{"formula": "reaction CH₃C(O)OOH + GeHF₃ → CH₃COOH + GeF₃(OH) in aqueous solution", "case": "purely implicit solvation in pure water, undissociated molecules at 1 M", "xc": "LC-ωPBE-D3(BJ)/SMD//B3LYP-D4", "remark": "checked against only a few measurements", "Gibbs free energy of reaction at 25 °C [kJ mol⁻¹]": -355.4}
{"formula": "formation of SiF₃(OH) and SiH₃(CH₂SiH₃) from SiF₃(CH(SiH₃)₂) and H₂O in aqueous solution", "case": "purely implicit solvation in pure water, undissociated molecules at 1 M", "xc": "DLPNO-CCSD(T)/CBS//B3LYP-D4 plus ωB97M-V/SMD solvation", "remark": "checked against only a few measurements", "Gibbs free energy of reaction at 25 °C [kJ mol⁻¹]": -85.4}